Calculated properties

Task: estimate the rigid-ion Morse (force field) result for titanium orthosilicate (TiSiO4) (Pmma) (+1.5% (001) biaxial strain).
Answer: volume 20.2 Å³/atom

Q: What does EAM (force field) give for CoCu2Ni (Imm2) (uniaxially strained by -1.5% along [001])?
A: The energy relative to the unstrained cell is 1.560 meV/atom and the uniaxial stress, positive in tension is -2.920 GPa.

Q: What does AM05 give for AsGaInN (R3m)?
A: The density of states within about 0.2 eV of the Fermi level is 0.092 states/eV per atom.

Q: What does GGA-PBE give for TiRuO4 (P21/c) (+2% biaxial strain in the (010) plane)?
A: The volume is 10.0 Å³/atom.

Q: What does GFN1-xTB (tight binding) give for ordered Sn0.5Ge0.5 (P63/mmc) (remark: doubtful: it relaxed to a cell whose proportions differ from the given one's by over 8%)?
A: The volume is 21.4 Å³/atom.

Task: estimate the r2SCAN+D3(BJ) result for CeOSe (F-43m) (remark: without LO-TO splitting).
Answer: top optical phonon 231 cm-1

Task: estimate the AM05 result for KMgN2Sc (P-4m2).
Answer: hole mass (harmonic mean over directions) 1.637 m_e, shear modulus (Hill average) 22.74 GPa, Young's modulus (Hill average) 59.27 GPa, elastic constant C11 125.4 GPa and elastic constant C12 60.44 GPa

Task: estimate the GGA-PBEsol result for thorium monosilicide (ThSi) (P63/mmc) (uniaxially strained by +1.5% along [0001]).
Answer: mean transverse strain -0.224 %

Q: What does LDA give for NbO6Sr2Ti (P4/mmm) (+1.6% (100) biaxial strain)?
A: The computed band gap is 0.00 eV.

Task: estimate the SevenNet-l3i5 (machine-learned potential) result for AlGa2P3 (I-4m2).
Answer: elastic constant C44 53.03 GPa, Poisson's ratio (Hill average) 0.281, Vickers hardness (empirical estimate) 6.048 GPa, longitudinal speed of sound in a polycrystal 6.173 km/s, transverse speed of sound in a polycrystal 3.407 km/s and elastic Debye temperature 411.0 K

Task: estimate the GGA-PBEsol result for GaIn2P3 (P3m1) (cell parameters taken from In2GaAs3) (remark: doubtful: the gap is so narrow that the bands may be crossed or inverted).
Answer: computed band gap 0.04 eV

Task: estimate the LAK result for C2Si3 (Imm2) (remark: doubtful: it includes the strain energy of another functional's geometry).
Answer: energy of formation 0.41 eV/atom